| compound | symmetry | method | resistivity at 300 K of a square wire 8 nm wide in r2SCAN [μΩ cm] |
|---|---|---|---|
| GeRhSr2 | R3m | DFT (r2SCAN) | 38.2 |
| Sr2ZnGeSi2 | Pmm2 | DFT (r2SCAN) | 37.8 |
| MnP-type NiSi | - | DFT (r2SCAN) | 16.8 |
| As2BaCu2 | I4/mmm | DFT (r2SCAN) | 51.6 |
| 1T-IrTe2 | - | DFT (r2SCAN) | 52.6 |
| BaAu4Ga4 | I4/m | DFT (r2SCAN) | 43.0 |
| GeHf2 | I4/mcm | DFT (r2SCAN) | 20.2 |
| S4Sc3 | I4/mmm | DFT (r2SCAN) | 40.4 |
| La5AsTe4 | Immm | DFT (r2SCAN) | 38.4 |
| HfSc | Pmma | DFT (r2SCAN) | 77.3 |
| Al2CuTi | P4/mmm | DFT (r2SCAN) | 16.9 |
| Hf4InN3 | R3m | DFT (r2SCAN) | 65.7 |